## MgTi₄N₅ (Immm)
HSE06 results
remark: doubtful: it includes the strain energy of another functional's geometry
ΔEf: -1.7 eV/atom

## CsK3Ac4Cl16 (R-3m)
HSE06 results
ΔEf: -2.5 eV/atom

## NaLiTe (Pnma)
MACE-MPA-0 (machine-learned potential) results
ΔEf: -1.0 eV/atom

## SrSb2O6 (C2/m)
MS2 results
ΔEf: -2.0 eV/atom

## Ti₂Pd₂Sn (R3̄m)
MACE-MPA-0 (machine-learned potential) results
ΔEf: -0.5 eV/atom

## KZrF₅ (Immm)
LDA results
remark: doubtful: it includes the strain energy of another functional's geometry
ΔEf: -3.7 eV/atom

## LaY₂Fe₂Ni₇ (C2)
r2SCAN results
ΔEf: -0.2 eV/atom

## Ti₆RhCu (I4/mmm)
BEEF-vdW results
remark: doubtful: it includes the strain energy of another functional's geometry
ΔEf: -0.2 eV/atom

## Mo3VSe7Te (Cm), sheet, 1 layer
HSE06+D3(BJ) results
remark: doubtful: it includes the strain energy of another functional's geometry
ΔEf: -0.5 eV/atom

## Mg2Hg8S2Te7Se (Pm)
r2SCAN results
ΔEf: -0.4 eV/atom

## In₆PSb₅ (C2/m)
SG4 results
remark: doubtful: it includes the strain energy of another functional's geometry
ΔEf: 0.0 eV/atom

## PtTa₂Se₆ (C2/m), sheet, layer count 1
r²SCAN+rVV10 results
ΔEf: -0.7 eV/atom

## Zr₈Ga₄BC₃ (R3̄m)
HSE06 results
remark: doubtful: it includes the strain energy of another functional's geometry
ΔEf: -0.8 eV/atom

## RhMnSe4 (P2/m)
r²SCAN+rVV10 results
ΔEf: -0.6 eV/atom

## TiSe (Pnma)
r²SCAN+SOC results
remark: doubtful: it includes the strain energy of another functional's geometry
ΔEf: -1.3 eV/atom
measured: TiSe (phase not stated): formation enthalpy -222 kJ/mol, or -1.15 eV/atom (298.15 K, provisional value, uncertainty 42 kJ/mol, phase homogeneity range uncertain, calorimetry)

## W₂B₃ (Imm2)
r²SCAN+SOC results
remark: doubtful: it includes the strain energy of another functional's geometry
ΔEf: -0.3 eV/atom

## CuB₂C₈N₈, sheet
r2SCAN results
ΔEf: 0.3 eV/atom

## Pb₂CN₂BrCl (Cm)
r2SCAN results
ΔEf: -0.6 eV/atom

## ordered Ba₀.₅Sr₀.₅AgZn (P3̄m1)
optB88-vdW results
remark: doubtful: it includes the strain energy of another functional's geometry
ΔEf: -0.3 eV/atom

## IrNi₃B₂ (C2/m)
HSE06 results
remark: doubtful: it includes the strain energy of another functional's geometry
ΔEf: -0.2 eV/atom

## Ba₃SiS₄O (R3m)
PBEsol results
ΔEf: -1.9 eV/atom

## ordered PtSn₀.₂₅Ge₀.₇₅Se (P1)
rMS-RPBEl results
remark: doubtful: it includes the strain energy of another functional's geometry
ΔEf: -0.5 eV/atom

## Sc₃SiSe₂ (Immm)
WC results
remark: doubtful: it includes the strain energy of another functional's geometry
ΔEf: -1.4 eV/atom

## Sr₃AuIn₃Ge₂ (P6̄2m)
PET-OMAD-S (machine-learned potential) results
ΔEf: -0.6 eV/atom

## ordered Hf₁.₅Zr₀.₅O (C2/m)
r2SCAN results
ΔEf: -1.9 eV/atom

## K₅HBr₄ (I4/mmm)
PBEsol results
ΔEf: -1.5 eV/atom

## Pt₈In (I4/mmm)
PBEsol results
ΔEf: -0.2 eV/atom

## Ti₄Mo₂CoNi (I4/mmm)
LDA results
remark: doubtful: it includes the strain energy of another functional's geometry
ΔEf: -0.3 eV/atom

## ordered Ni₃Sn₀.₅Ge₀.₅Se₄ (Imm2)
SOGGA11 results
remark: doubtful: it includes the strain energy of another functional's geometry
ΔEf: -0.1 eV/atom

## SrIr4In6 (I-42m)
PET-OMat-S (machine-learned potential) results
ΔEf: -0.2 eV/atom

## ScS (P6₃/mmc)
PBEsol results
ΔEf: -2.0 eV/atom
measured: ScS (NaCl type, Fm-3m): formation enthalpy -413 kJ/mol, or -2.14 eV/atom (298 K)

## AgHg₂AlS₄ (I4̄2m)
PET-OMat-S (machine-learned potential) results
ΔEf: -0.4 eV/atom